Computed values

Q: What does DFT-r2SCAN give for a Ga atom (bonded to 4 O; 3.51 Å from the defect) at an O vacancy (charge 0; the missing O was bonded to 2 In and 1 Zn; nearest metals In at 1.8 Å, In at 1.9 Å, Zn at 2.0 Å, Ga at 3.0 Å and Zn at 3.4 Å) in amorphous InGaZnO₄ generated with a cooling rate of 3 K/ps (remark: such values missed their lab check; a learned potential made the glass)?
A: The ⁷¹Ga quadrupolar coupling constant C_Q is -23.8 MHz and the η_Q is 0.24.